Compound; Space group; Functional; Lowest zone-center optical phonon frequency (negative if imaginary) [cm-1]
HfSnS4; C2/m, No. 12; HSE06+D3(BJ); 47.16
Pd10ZnCd; C2/m, No. 12; DFT-PBEsol; 92.71